DFT results

- orthorhombic barium iodide (Pnma): DFT (PBE) volumetric mass density 4.92 g/cm3, energy relative to competing phases 9 meV atom⁻¹, E_coh per atom 3.32 eV per atom; vs experimental value: density = 5.236 g/cm³ (orthorhombic), cohesive energy = 244.8 kcal/mol, or 3.539 eV per atom (298 K)